Relaxed structures from a DFT study of P on Si's site near the interface of Si4O5N2 on Si(001)

They can include metastable forms and reference structures, such as a clean host or a free molecule. Learned potentials proposed many of the starting structures, and made any amorphous part.

A periodic cell (H6N22O54PSi153, net moment 1 μB), relaxed in r2SCAN:
236
Lattice="11.5491 0 0 0 11.5491 0 -0.5436 -0.5228 28.8671" pbc="T T T"
O 10.911 7.289 0.153
O 0.408 11.331 0.318
O 3.294 11.308 0.344
Si 2.096 3.219 0.409
Si 9.432 3.773 0.48
Si 10.315 11.393 0.514
O 5.011 6.011 0.579
Si 4.94 11.239 0.621
Si 4.539 7.557 0.651
Si 5.151 3.255 0.775
O 1.613 4.701 0.894
Si 9.468 7.449 0.999
Si 2.254 7.744 1.043
Si 1.845 11.358 1.158
Si 9.583 1.771 1.806
O 5.546 8.044 1.841
Si 5.374 5.21 2.006
Si 9.558 9.57 1.975
Si 5.497 1.455 2.115
Si 1.693 5.775 2.134
Si 9.38 5.48 2.157
Si 1.851 1.812 2.267
Si 5.538 9.642 2.28
Si 1.814 9.494 2.459
Si 7.592 1.717 3.247
Si 7.362 5.568 3.34
Si 11.357 1.873 3.415
Si 7.614 9.637 3.39
Si 3.604 5.564 3.525
Si 11.319 5.628 3.487
Si 3.725 1.72 3.635
Si 11.32 9.477 3.552
Si 3.714 9.572 3.765
Si 7.488 3.649 4.713
Si 7.489 7.575 4.672
Si 7.582 -0.07 4.809
Si 11.354 -0.074 4.803
Si 3.688 3.683 4.921
Si 11.367 3.725 4.859
Si 3.69 7.515 4.89
Si 11.314 7.539 4.872
Si 3.66 11.455 5.07
Si 9.464 -0.095 6.202
Si 1.734 3.686 6.239
Si 5.641 3.674 6.209
Si 9.4 3.706 6.158
Si 1.724 7.54 6.201
Si 5.643 7.548 6.179
Si 9.364 7.545 6.162
Si 5.672 11.429 6.234
Si 1.672 -0.107 6.256
Si 9.407 5.63 7.545
Si 1.705 9.483 7.542
Si 9.421 9.492 7.524
Si 1.717 1.786 7.616
Si 5.628 1.774 7.596
Si 9.44 1.804 7.575
Si 1.74 5.63 7.583
Si 5.647 5.624 7.553
Si 5.623 9.477 7.55
Si 3.677 1.758 8.92
Si 3.695 5.635 8.916
Si 11.347 5.633 8.927
Si 3.65 9.498 8.868
Si 7.527 9.498 8.927
Si 11.347 9.489 8.903
Si 7.53 1.768 8.954
Si 11.355 1.783 8.958
Si 7.527 5.631 8.957
Si -0.182 -0.158 10.312
Si 3.658 -0.165 10.281
Si 7.515 -0.151 10.33
Si -0.18 3.699 10.295
Si 3.683 3.68 10.262
Si 7.516 3.687 10.286
Si -0.178 7.59 10.272
Si 3.659 7.6 10.254
Si 7.529 7.585 10.286
Si 9.434 3.648 11.621
Si 1.768 3.661 11.635
Si 5.593 3.689 11.635
Si 9.462 7.609 11.631
Si 5.579 7.664 11.612
Si 1.76 -0.169 11.683
Si 5.557 -0.155 11.668
Si 9.451 -0.152 11.686
Si 1.745 7.564 11.654
Si 9.479 5.617 12.843
Si 5.534 5.699 12.85
Si 5.559 1.762 13.021
Si 1.755 5.59 12.961
Si 1.745 1.757 13.057
Si 9.441 1.764 13.057
Si 1.799 9.466 13.08
Si 5.613 9.527 13.113
Si 9.448 9.497 13.077
Si 7.513 5.778 14.042
Si -0.215 5.442 14.246
Si 3.693 5.673 14.312
Si -0.185 1.71 14.439
Si 7.48 1.725 14.382
Si 3.671 1.815 14.438
Si -0.156 9.426 14.405
Si 3.71 9.46 14.527
Si 7.556 9.625 14.515
Si 7.328 3.86 15.283
Si -0.128 7.366 15.527
Si 7.527 7.55 15.592
Si -0.188 -0.229 15.819
Si 3.735 -0.1 15.815
Si -0.26 3.616 15.829
Si 3.614 3.808 15.752
Si 3.732 7.474 15.874
Si 7.629 -0.016 16.056
Si 9.072 3.857 16.738
Si 5.629 4.442 16.806
Si 9.485 7.081 16.775
Si 5.778 6.797 16.948
Si 1.682 6.877 16.923
Si 1.749 0.178 17.025
H 1.736 1.676 17.044
Si 1.702 4.371 17.063
Si 5.589 -0.046 17.299
N 9.282 5.424 17.408
Si 9.683 -0.035 17.498
O 8.318 2.752 17.769
O 1.364 7.84 18.224
O 5.371 10.104 18.197
N 5.667 1.341 18.416
O 6.06 3.948 18.352
N 9.767 7.623 18.417
O 1.973 3.708 18.549
O 6.279 6.976 18.506
O 9.475 10.226 18.467
O 10.235 1.11 18.574
Si 6.921 2.591 18.604
Si 9.691 5.995 18.946
Si 1.849 -0.058 19.357
Si 9.385 8.925 19.424
O 11.125 5.428 19.452
O 3.419 8.659 19.548
Si 4.431 9.934 19.536
N 3.568 -0.107 19.597
Si 1.81 8.366 19.678
Si 4.554 1.316 19.771
Si 7.13 7.052 19.887
N 1.052 1.479 19.961
Si 1.925 3.033 20.027
N 7.799 8.653 20.02
N 1.192 9.982 20.044
Si 10.877 1.309 20.073
O 7.437 2.301 20.103
N 8.472 5.905 20.122
N 3.494 2.519 20.551
O 1.355 7.093 20.671
O 7.576 -0.314 20.819
Si 0.436 5.695 20.809
O 10.377 9.007 20.759
O 5.411 9.706 20.801
O 10.625 -0.024 20.945
H 6.128 6.827 20.93
O 10.178 2.483 20.957
O 1.324 4.291 20.972
Si 7.013 9.737 21.069
Si 7.071 1.178 21.237
Si -0.089 10.165 21.18
N 5.387 1.155 21.32
Si 8.998 5.638 21.733
Si 3.893 1.596 22.043
N 10.735 5.876 22.016
H 2.913 0.507 22.056
O 8.634 4.145 22.243
Si 9.273 2.666 22.317
O 8.014 1.641 22.471
O 8.066 6.689 22.545
O 7.284 9.261 22.606
O 0.571 10.296 22.664
Si 7.195 7.806 23.313
O 5.607 7.409 23.372
O 3.974 2.021 23.61
O 10.18 2.468 23.642
H 1.308 4.783 23.649
Si 10.94 6.152 23.707
O 10.803 7.735 24.08
Si 1.051 10.83 24.144
O 2.564 -0.137 24.326
N 0.801 5.374 24.293
H 7.083 4.346 24.389
O 9.599 5.567 24.428
O 3.179 8.025 24.367
O 0.109 0.521 24.57
Si 4.682 7.5 24.698
Si 3.604 1 24.861
N 7.806 7.762 24.915
Si 10.585 1.641 24.973
N 0.883 9.455 25.14
N 7.08 4.982 25.174
Si 8.354 6.108 25.317
Si 10.897 8.759 25.34
O 4.939 0.26 25.396
O 4.578 6.033 25.417
O 9.783 9.922 25.407
Si 2.149 8.409 25.582
O 9.302 0.928 25.668
N 5.351 8.643 25.799
O 3.02 1.929 26.039
Si 1.251 5.435 25.96
Si 7.035 8.851 26.023
N 7.281 10.569 26.023
O -0.284 2.677 26.072
Si 5.718 5.147 26.188
O 1.71 6.979 26.225
Si 8.917 11.013 26.257
O 2.421 4.415 26.413
Si 5.927 -0.083 26.651
P 10.259 3.81 26.725
O 10.86 7.96 26.743
O 2.912 9.274 26.704
N 5.1 3.656 26.778
Si 3.404 3.237 26.944
N -0.195 5.185 26.885
N 8.831 6.22 26.948
Si 4.436 9.088 27.171
O 6.48 1.29 27.31
Si 10.429 6.548 27.413
O 6.276 6.007 27.463
O 7.389 8.402 27.552
Si 6.118 2.762 27.923
N 5.065 10.54 27.863
O 9.23 10.958 27.85
Si 7.586 6.827 27.965
O 4.425 7.874 28.222
O 10.18 3.331 28.308
O 7.548 3.398 28.391
N 3.161 2.814 28.612
H 1.145 7.41 28.563

A periodic cell (H6N22O54PSi153, charge -1), relaxed in r2SCAN:
236
Lattice="11.5491 0 0 0 11.5491 0 -0.5436 -0.5228 28.8671" pbc="T T T"
O 10.938 7.197 0.163
O 3.295 11.329 0.333
O 0.396 11.362 0.331
Si 2.127 3.401 0.378
Si 9.573 3.827 0.491
O 4.991 6.039 0.601
Si 4.942 11.261 0.625
Si 10.299 11.456 0.564
Si 4.534 7.588 0.671
Si 5.193 3.291 0.769
O 1.76 4.869 0.932
Si 9.5 7.388 1.025
Si 2.255 7.834 1.083
Si 1.845 11.423 1.149
Si 9.538 1.855 1.835
O 5.54 8.074 1.859
Si 5.368 5.24 2.029
Si 9.555 9.56 1.956
Si 5.5 1.484 2.113
Si 1.812 1.914 2.183
Si 9.312 5.433 2.215
Si 1.703 5.883 2.214
Si 5.54 9.673 2.296
Si 1.81 9.584 2.488
Si 7.588 1.701 3.267
Si 11.339 1.909 3.397
Si 7.321 5.631 3.393
Si 7.619 9.651 3.401
Si 11.283 5.649 3.494
Si 3.685 1.781 3.578
Si 3.615 5.622 3.571
Si 11.302 9.506 3.554
Si 3.714 9.618 3.783
Si 7.467 3.663 4.705
Si 7.446 7.616 4.714
Si 7.539 -0.063 4.835
Si 11.33 -0.037 4.793
Si 3.676 3.71 4.923
Si 11.361 3.745 4.861
Si 3.687 7.566 4.926
Si 11.296 7.562 4.872
Si 3.629 -0.027 5.051
Si 9.384 3.724 6.149
Si 1.646 -0.084 6.248
Si 5.63 -0.101 6.247
Si 9.438 -0.072 6.2
Si 1.722 3.704 6.243
Si 5.632 3.688 6.209
Si 1.703 7.566 6.208
Si 5.623 7.595 6.228
Si 9.345 7.572 6.167
Si 9.393 5.646 7.539
Si 1.683 9.509 7.545
Si 9.4 9.518 7.523
Si 1.701 1.802 7.617
Si 5.609 1.793 7.603
Si 9.421 1.825 7.572
Si 1.726 5.648 7.584
Si 5.626 5.64 7.554
Si 5.57 9.514 7.583
Si 3.659 1.768 8.924
Si 3.679 5.645 8.919
Si 7.511 5.643 8.95
Si 11.329 5.645 8.924
Si 3.611 9.512 8.894
Si 7.502 9.524 8.923
Si 11.325 9.505 8.904
Si 7.514 1.782 8.953
Si 11.337 1.796 8.956
Si 3.634 -0.15 10.293
Si 7.499 -0.137 10.332
Si 11.349 -0.145 10.312
Si 3.663 3.689 10.264
Si 7.5 3.7 10.283
Si 11.354 3.709 10.294
Si 3.634 7.604 10.26
Si 7.508 7.599 10.274
Si 11.354 7.6 10.268
Si 1.75 3.663 11.636
Si 5.577 3.693 11.631
Si 9.417 3.653 11.618
Si 9.44 7.613 11.62
Si 5.562 7.666 11.606
Si 1.738 -0.162 11.688
Si 5.541 -0.151 11.668
Si 9.434 -0.146 11.685
Si 1.723 7.56 11.653
Si 9.461 5.622 12.838
Si 5.519 5.702 12.846
Si 5.544 1.765 13.016
Si 1.735 5.589 12.962
Si 1.725 1.759 13.06
Si 9.425 1.767 13.054
Si 1.784 9.463 13.072
Si 5.598 9.524 13.107
Si 9.43 9.495 13.069
Si 7.497 5.775 14.041
Si -0.234 5.432 14.243
Si 3.678 5.669 14.306
Si -0.204 1.702 14.438
Si 7.463 1.72 14.378
Si 3.657 1.807 14.433
Si -0.17 9.409 14.39
Si 3.695 9.448 14.519
Si 7.541 9.613 14.509
Si 7.314 3.854 15.28
Si -0.141 7.354 15.521
Si 7.516 7.541 15.597
Si 3.599 3.799 15.741
Si -0.203 -0.251 15.799
Si 3.722 -0.114 15.803
Si -0.279 3.603 15.827
Si 3.723 7.465 15.872
Si 7.612 -0.031 16.044
Si 9.057 3.841 16.736
Si 5.611 4.432 16.796
Si 9.476 7.063 16.773
Si 1.673 6.857 16.909
Si 1.732 0.161 17.005
H 1.712 1.659 17.029
Si 5.768 6.783 16.952
Si 1.689 4.356 17.052
Si 5.574 -0.071 17.287
N 9.275 5.406 17.407
Si 9.666 -0.077 17.468
O 8.3 2.733 17.765
O 1.359 7.812 18.216
O 5.369 10.08 18.194
O 6.036 3.929 18.34
N 5.642 1.319 18.398
N 9.773 7.601 18.413
O 10.232 1.063 18.538
O 1.971 3.687 18.536
O 6.272 6.941 18.514
O 9.453 10.195 18.451
Si 6.894 2.571 18.585
Si 9.698 5.973 18.942
Si 1.838 -0.089 19.332
Si 9.38 8.9 19.417
O 11.132 5.408 19.451
O 3.419 8.627 19.542
Si 4.43 9.903 19.533
N 3.555 -0.143 19.582
Si 1.809 8.337 19.668
Si 4.532 1.284 19.755
N 1.042 1.452 19.933
Si 7.134 7.018 19.889
Si 10.867 1.274 20.034
Si 1.916 3.004 20.01
N 7.796 8.621 20.013
N 1.184 9.952 20.018
O 7.393 2.279 20.088
N 8.485 5.882 20.121
N 3.481 2.486 20.54
O 1.362 7.066 20.663
O 7.562 -0.344 20.79
Si 0.446 5.667 20.809
O 10.371 8.989 20.75
O 5.409 9.668 20.799
O 10.64 -0.044 20.943
O 10.12 2.459 20.854
H 6.143 6.788 20.941
O 1.322 4.255 20.96
Si 7.014 9.704 21.065
Si 7.036 1.141 21.209
Si -0.082 10.136 21.17
N 5.357 1.098 21.301
Si 9.021 5.612 21.73
H 2.868 0.487 22.043
Si 3.872 1.554 22.033
N 10.755 5.842 22.02
Si 9.24 2.624 22.232
O 8.635 4.119 22.221
O 7.97 1.622 22.435
O 8.109 6.668 22.55
O 7.323 9.242 22.599
O 0.608 10.224 22.641
Si 7.253 7.791 23.328
O 5.666 7.4 23.381
O 10.19 2.346 23.489
O 3.987 1.96 23.601
Si 10.973 6.142 23.712
H 1.145 4.607 23.759
O 10.8 7.727 24.057
Si 1.08 10.766 24.125
O 2.592 -0.192 24.328
H 7.078 4.378 24.323
N 0.878 5.434 24.282
O 9.661 5.505 24.445
O 3.253 8.034 24.364
O 0.118 0.448 24.496
Si 4.746 7.491 24.712
Si 3.643 0.94 24.865
Si 10.62 1.609 24.856
N 7.875 7.733 24.922
N 0.915 9.399 25.137
N 7.124 4.951 25.152
Si 8.409 6.059 25.322
O 4.988 0.206 25.383
O 4.634 6.016 25.406
Si 10.932 8.691 25.368
O 9.846 9.874 25.514
Si 2.218 8.403 25.579
O 9.386 0.916 25.658
O -0.193 2.788 25.701
N 5.422 8.62 25.823
Si 1.364 5.437 25.948
Si 7.111 8.825 26.042
N 7.34 10.551 26.04
O 3.089 1.872 26.052
Si 5.768 5.122 26.181
O 1.825 6.968 26.237
O 2.528 4.38 26.309
Si 8.972 11.018 26.293
Si 5.973 -0.101 26.66
O 10.923 7.782 26.701
O 2.975 9.295 26.682
N 5.165 3.629 26.766
Si 3.474 3.207 26.922
N 8.884 6.092 26.948
N -0.005 5.092 26.973
P 10.941 3.464 27.155
Si 4.488 9.082 27.18
O 6.503 1.277 27.313
Si 10.482 6.388 27.433
O 6.321 5.988 27.451
O 7.498 8.345 27.548
Si 6.21 2.769 27.932
N 5.105 10.533 27.877
O 9.233 11.03 27.887
O 0.571 2.679 27.965
Si 7.659 6.759 27.967
O 4.442 7.867 28.224
O 7.651 3.383 28.347
N 3.191 2.842 28.599
H 1.128 7.457 28.605

A periodic cell (H6N22O54PSi153, net moment 1 μB), relaxed in r2SCAN:
236
Lattice="11.5491 0 0 0 11.5491 0 -0.5436 -0.5228 28.8671" pbc="T T T"
O 10.926 7.218 0.154
O 0.404 11.344 0.314
O 3.298 11.32 0.331
Si 2.138 3.387 0.404
Si 9.494 3.797 0.502
Si 10.31 11.415 0.534
O 4.989 6.028 0.593
Si 4.945 11.246 0.618
Si 4.534 7.578 0.664
Si 5.192 3.283 0.767
O 1.712 4.84 0.954
Si 9.488 7.416 1.006
Si 2.259 7.821 1.078
Si 1.848 11.402 1.142
Si 9.568 1.802 1.818
O 5.548 8.061 1.847
Si 5.377 5.234 2.019
Si 9.561 9.562 1.962
Si 5.502 1.472 2.102
Si 1.827 1.888 2.189
Si 9.357 5.466 2.194
Si 1.717 5.877 2.223
Si 5.542 9.659 2.287
Si 1.816 9.569 2.486
Si 7.587 1.715 3.256
Si 11.355 1.904 3.401
Si 7.346 5.6 3.37
Si 7.62 9.647 3.392
Si 11.308 5.649 3.51
Si 3.699 1.768 3.583
Si 3.631 5.611 3.57
Si 11.312 9.5 3.555
Si 3.722 9.607 3.778
Si 7.48 3.658 4.712
Si 7.476 7.601 4.694
Si 7.566 -0.062 4.818
Si 11.344 -0.046 4.796
Si 3.684 3.701 4.923
Si 11.367 3.739 4.867
Si 3.698 7.558 4.921
Si 11.305 7.565 4.883
Si 3.643 -0.04 5.049
Si 1.661 -0.088 6.249
Si 5.65 -0.096 6.231
Si 9.454 -0.074 6.2
Si 1.732 3.697 6.244
Si 5.638 3.683 6.211
Si 9.393 3.718 6.157
Si 1.718 7.559 6.21
Si 5.643 7.579 6.208
Si 9.356 7.566 6.173
Si 9.401 5.642 7.545
Si 1.697 9.504 7.543
Si 9.413 9.514 7.526
Si 1.711 1.797 7.62
Si 5.622 1.788 7.603
Si 9.432 1.819 7.578
Si 1.735 5.642 7.585
Si 5.639 5.635 7.554
Si 5.603 9.508 7.563
Si 3.67 1.765 8.923
Si 3.689 5.641 8.918
Si 11.34 5.641 8.926
Si 3.635 9.509 8.877
Si 7.516 9.52 8.927
Si 11.339 9.502 8.904
Si 7.524 1.778 8.959
Si 11.348 1.792 8.96
Si 7.52 5.639 8.955
Si 3.649 -0.156 10.287
Si -0.19 -0.149 10.314
Si 7.509 -0.14 10.336
Si -0.187 3.706 10.297
Si 3.675 3.686 10.264
Si 7.509 3.697 10.288
Si -0.185 7.597 10.268
Si 3.649 7.604 10.253
Si 7.518 7.596 10.278
Si 1.76 3.663 11.636
Si 5.584 3.692 11.636
Si 9.427 3.651 11.622
Si 9.451 7.612 11.623
Si 5.571 7.665 11.608
Si 1.751 -0.166 11.686
Si 5.55 -0.152 11.671
Si 9.445 -0.148 11.688
Si 1.736 7.562 11.65
Si 9.47 5.621 12.842
Si 5.526 5.702 12.85
Si 5.55 1.763 13.022
Si 1.745 5.591 12.961
Si 1.736 1.757 13.059
Si 9.434 1.766 13.058
Si 1.793 9.462 13.074
Si 5.604 9.524 13.111
Si 9.439 9.494 13.071
Si 7.505 5.776 14.043
Si -0.224 5.436 14.245
Si 3.683 5.672 14.31
Si -0.193 1.704 14.439
Si 7.471 1.721 14.381
Si 3.662 1.808 14.439
Si -0.162 9.412 14.392
Si 3.701 9.451 14.523
Si 7.548 9.615 14.511
Si 7.319 3.855 15.281
Si -0.135 7.359 15.525
Si 7.52 7.544 15.598
Si 3.603 3.803 15.745
Si -0.196 -0.248 15.802
Si 3.724 -0.112 15.81
Si -0.271 3.607 15.828
Si 3.724 7.468 15.876
Si 7.616 -0.029 16.047
Si 9.061 3.846 16.738
Si 5.615 4.434 16.799
Si 9.48 7.07 16.775
Si 1.674 6.868 16.923
Si 1.735 0.157 17.018
H 1.718 1.655 17.043
Si 5.77 6.787 16.951
Si 1.692 4.363 17.058
Si 5.576 -0.068 17.294
N 9.28 5.412 17.406
Si 9.67 -0.069 17.471
O 8.303 2.74 17.767
O 1.354 7.825 18.228
O 5.367 10.085 18.199
O 6.04 3.933 18.343
N 5.647 1.323 18.404
N 9.772 7.608 18.417
O 10.236 1.081 18.53
O 1.97 3.692 18.541
O 6.271 6.947 18.513
O 9.458 10.205 18.456
Si 6.9 2.575 18.59
Si 9.699 5.979 18.943
Si 1.838 -0.085 19.35
Si 9.38 8.908 19.421
O 11.132 5.412 19.451
O 3.412 8.636 19.55
Si 4.427 9.908 19.538
N 3.556 -0.135 19.59
Si 1.804 8.346 19.683
Si 4.536 1.291 19.76
N 1.042 1.459 19.941
Si 7.133 7.023 19.887
Si 10.866 1.289 20.029
Si 1.918 3.01 20.015
N 7.795 8.625 20.015
O 7.402 2.28 20.092
N 8.482 5.884 20.12
N 1.184 9.962 20.053
N 3.483 2.493 20.545
O 1.356 7.071 20.674
O 7.56 -0.343 20.799
Si 0.445 5.669 20.809
O 10.365 9 20.761
O 5.406 9.671 20.804
O 10.616 -0.031 20.925
O 10.13 2.474 20.864
H 6.144 6.792 20.941
O 1.323 4.261 20.967
Si 7.01 9.706 21.067
Si 7.04 1.144 21.214
Si -0.102 10.158 21.182
N 5.361 1.11 21.309
Si 9.014 5.607 21.726
Si 3.875 1.565 22.036
N 10.749 5.835 22.021
H 2.875 0.493 22.052
Si 9.244 2.626 22.237
O 8.633 4.118 22.233
O 7.979 1.619 22.44
O 8.102 6.655 22.56
O 7.311 9.234 22.602
O 0.543 10.298 22.674
Si 7.236 7.781 23.32
O 5.649 7.388 23.376
O 10.191 2.346 23.506
O 3.977 1.977 23.607
H 1.186 4.639 23.742
Si 10.963 6.136 23.707
O 10.796 7.723 24.043
Si 1.044 10.808 24.157
O 2.563 -0.169 24.334
H 7.059 4.384 24.308
N 0.858 5.421 24.297
O 3.225 8.022 24.361
O 9.66 5.506 24.463
O 0.113 0.497 24.616
Si 4.721 7.48 24.699
Si 3.623 0.956 24.862
Si 10.546 1.618 24.895
N 7.854 7.723 24.921
N 0.893 9.413 25.138
N 7.115 4.936 25.153
Si 8.394 6.055 25.315
Si 10.912 8.697 25.343
O 4.962 0.214 25.387
O 4.617 6.003 25.398
O 9.819 9.876 25.478
O 9.3 0.907 25.65
Si 2.194 8.411 25.573
O -0.414 2.834 25.81
N 5.395 8.607 25.813
Si 1.35 5.446 25.953
Si 7.08 8.81 26.032
N 7.308 10.533 26.033
O 3.062 1.883 26.055
Si 5.754 5.116 26.17
O 1.795 6.979 26.242
O 2.505 4.388 26.334
Si 8.936 10.995 26.273
Si 5.952 -0.11 26.65
O 10.893 7.796 26.685
O 2.954 9.297 26.678
N 5.148 3.623 26.761
Si 3.457 3.21 26.925
N 8.865 6.086 26.95
N -0.019 5.107 27.001
Si 4.467 9.075 27.17
O 6.495 1.264 27.309
P 10.944 3.515 27.266
Si 10.458 6.415 27.424
O 6.304 5.971 27.451
O 7.468 8.338 27.544
Si 6.182 2.753 27.914
N 5.093 10.522 27.87
O 9.23 10.997 27.867
O 0.578 2.679 27.98
Si 7.634 6.757 27.959
O 4.427 7.859 28.215
O 7.635 3.37 28.334
N 3.187 2.844 28.607
H 1.123 7.444 28.604

A periodic cell (H6N22O54PSi153, charge +1), relaxed in r2SCAN:
236
Lattice="11.5491 0 0 0 11.5491 0 -0.5436 -0.5228 28.8671" pbc="T T T"
O 10.894 7.295 0.135
Si 9.536 3.836 0.323
O 0.432 11.329 0.264
O 3.309 11.31 0.321
Si 2.171 3.359 0.458
Si 10.339 11.393 0.47
O 4.985 6.012 0.584
Si 4.953 11.227 0.606
Si 4.532 7.564 0.66
Si 5.219 3.273 0.759
O 1.679 4.805 0.976
Si 9.458 7.47 0.994
Si 2.263 7.803 1.078
Si 1.859 11.379 1.122
Si 9.666 1.813 1.717
O 5.569 8.049 1.823
Si 5.404 5.224 2.003
Si 9.567 9.596 1.958
Si 5.535 1.458 2.078
Si 9.443 5.488 2.115
Si 1.867 1.846 2.207
Si 1.751 5.865 2.234
Si 5.553 9.646 2.272
Si 1.825 9.556 2.477
Si 7.636 1.756 3.19
Si 7.406 5.567 3.308
Si 11.389 1.907 3.385
Si 7.631 9.658 3.374
Si 11.345 5.651 3.508
Si 11.324 9.503 3.545
Si 3.75 1.754 3.584
Si 3.669 5.597 3.567
Si 3.737 9.598 3.764
Si 7.529 7.589 4.649
Si 7.518 3.659 4.693
Si 7.619 -0.035 4.774
Si 11.367 -0.044 4.786
Si 3.711 3.691 4.918
Si 11.388 3.738 4.859
Si 3.724 7.551 4.908
Si 11.323 7.571 4.876
Si 3.677 -0.052 5.042
Si 1.691 -0.082 6.237
Si 5.697 -0.078 6.202
Si 9.482 -0.067 6.191
Si 1.756 3.697 6.236
Si 5.669 3.685 6.198
Si 9.419 3.719 6.153
Si 1.743 7.558 6.199
Si 5.685 7.567 6.173
Si 9.38 7.567 6.166
Si 5.669 5.638 7.542
Si 9.423 5.644 7.541
Si 1.722 9.507 7.529
Si 5.654 9.51 7.526
Si 9.437 9.518 7.517
Si 1.733 1.798 7.614
Si 5.652 1.792 7.593
Si 9.454 1.822 7.576
Si 1.757 5.643 7.577
Si 3.674 9.515 8.849
Si 3.696 1.771 8.914
Si 3.715 5.646 8.907
Si 11.363 5.643 8.922
Si 7.543 9.523 8.922
Si 11.365 9.506 8.895
Si 7.547 1.783 8.958
Si 11.371 1.795 8.957
Si 7.543 5.642 8.954
Si 3.676 7.614 10.239
Si 3.675 -0.154 10.274
Si -0.169 -0.146 10.311
Si 7.529 -0.136 10.335
Si -0.167 3.71 10.296
Si 3.697 3.692 10.259
Si 7.529 3.701 10.291
Si -0.164 7.603 10.263
Si 7.54 7.601 10.276
Si 1.781 3.67 11.634
Si 5.602 3.698 11.639
Si 9.448 3.657 11.625
Si 1.76 7.572 11.643
Si 9.473 7.618 11.623
Si 5.591 7.672 11.607
Si 1.776 -0.162 11.678
Si 5.569 -0.146 11.669
Si 9.466 -0.143 11.688
Si 9.489 5.628 12.845
Si 5.54 5.71 12.854
Si 5.564 1.768 13.027
Si 1.764 5.6 12.959
Si 1.755 1.762 13.056
Si 9.451 1.77 13.062
Si 1.811 9.47 13.074
Si 5.62 9.531 13.112
Si 9.457 9.501 13.074
Si 7.522 5.782 14.045
Si -0.204 5.449 14.249
Si 3.696 5.681 14.316
Si -0.174 1.711 14.443
Si 7.486 1.725 14.385
Si 3.674 1.815 14.447
Si -0.145 9.424 14.399
Si 3.716 9.46 14.528
Si 7.563 9.623 14.513
Si 7.33 3.861 15.285
Si -0.121 7.371 15.535
Si 7.531 7.551 15.599
Si -0.184 -0.236 15.814
Si 3.731 -0.106 15.823
Si -0.256 3.618 15.832
Si 3.614 3.811 15.754
Si 3.73 7.478 15.885
Si 7.625 -0.022 16.057
Si 9.073 3.854 16.742
Si 5.629 4.437 16.808
Si 9.489 7.083 16.781
Si 5.777 6.792 16.95
Si 1.68 6.884 16.946
Si 1.744 0.151 17.042
H 1.733 1.649 17.078
Si 1.703 4.373 17.072
Si 5.584 -0.063 17.307
N 9.289 5.423 17.408
Si 9.678 -0.051 17.485
O 8.315 2.752 17.775
O 5.365 10.09 18.212
O 1.35 7.84 18.254
N 5.66 1.326 18.421
O 6.053 3.936 18.354
N 9.772 7.619 18.428
O 10.238 1.109 18.542
O 6.274 6.959 18.512
O 9.47 10.222 18.474
Si 6.915 2.579 18.604
O 1.973 3.696 18.554
Si 9.7 5.988 18.946
Si 1.84 -0.081 19.382
Si 9.38 8.921 19.433
O 11.13 5.416 19.458
N 3.561 -0.125 19.61
O 3.404 8.648 19.572
Si 4.424 9.915 19.55
Si 1.796 8.355 19.715
Si 4.547 1.298 19.774
Si 7.131 7.032 19.885
Si 10.868 1.308 20.042
N 1.045 1.465 19.965
Si 1.924 3.015 20.027
N 7.795 8.632 20.026
O 7.429 2.274 20.104
N 8.478 5.887 20.122
N 1.187 9.973 20.115
N 3.487 2.498 20.56
O 1.344 7.074 20.7
O 7.564 -0.347 20.832
Si 0.442 5.666 20.816
O 10.355 9.012 20.784
O 5.402 9.676 20.817
O 10.587 -0.017 20.915
O 10.163 2.488 20.921
H 6.143 6.799 20.94
O 1.327 4.266 20.981
Si 7.004 9.704 21.08
Si 7.057 1.147 21.232
Si -0.129 10.184 21.211
N 5.376 1.131 21.329
Si 8.998 5.598 21.723
Si 3.881 1.571 22.046
N 10.736 5.805 22.029
H 2.903 0.479 22.07
Si 9.255 2.637 22.275
O 8.616 4.116 22.252
O 8.005 1.611 22.462
O 8.084 6.634 22.575
O 7.285 9.213 22.617
O 0.442 10.393 22.735
Si 7.197 7.755 23.314
O 5.607 7.362 23.372
O 3.95 1.996 23.62
O 10.175 2.406 23.595
Si 10.936 6.106 23.707
H 1.214 4.646 23.762
O 10.798 7.705 24.002
Si 0.966 10.864 24.218
H 7.021 4.376 24.29
O 2.49 -0.128 24.357
N 0.797 5.357 24.35
O 3.158 7.984 24.368
O 9.641 5.506 24.497
Si 4.663 7.451 24.683
O 0.065 0.563 24.78
Si 3.577 0.974 24.864
N 7.806 7.691 24.925
Si 10.415 1.622 24.974
N 7.083 4.909 25.147
N 0.84 9.427 25.152
Si 8.351 6.036 25.318
Si 10.867 8.686 25.293
O 4.906 0.213 25.388
O 4.568 5.972 25.384
O 9.757 9.85 25.404
O 9.14 0.852 25.581
Si 2.134 8.405 25.575
N 5.333 8.576 25.799
Si 1.298 5.432 25.991
Si 7.015 8.771 26.023
N 7.245 10.486 26.02
O 3.01 1.898 26.061
O 10.719 2.824 26.079
Si 5.716 5.098 26.151
Si 8.869 10.938 26.227
O 1.714 6.973 26.258
O 2.45 4.39 26.407
Si 5.908 -0.135 26.63
O 10.821 7.776 26.63
N 5.119 3.601 26.74
O 2.904 9.282 26.68
Si 3.433 3.205 26.937
N 8.809 6.051 26.968
N -0.087 5.087 27.079
Si 4.42 9.056 27.158
O 6.475 1.234 27.289
O 6.257 5.944 27.445
Si 10.389 6.439 27.422
P 10.936 3.542 27.456
O 7.409 8.315 27.539
O 9.242 10.948 27.808
Si 6.17 2.729 27.867
N 5.066 10.497 27.852
O 0.559 2.658 28.034
Si 7.574 6.742 27.965
O 7.658 3.35 28.219
O 4.394 7.841 28.202
N 3.192 2.831 28.619
H 1.121 7.405 28.605
